Simulation summary

Q: What does dielectric-dependent r2SCAN hybrid on r2SCAN geometries give for interstitial O at the C core of the vacancy-type Frank partial dislocation in hexagonal carborundum (SiC) (P6_3mc) (4H polytype, b = 1/4[0001], ξ along ⟨11-20⟩, faulted (0001) plane, lowest-energy core among those searched, 12.3 Å line length per defect) (remark: the same calculation in r2SCAN missed its lab check in Si; the clean core has a lower form, which was corrected for)?
A: The E_b to the dislocation (E_b > 0 attractive), E_F at midgap, q_core = +1, q_bulk = 0 is 4.36 eV.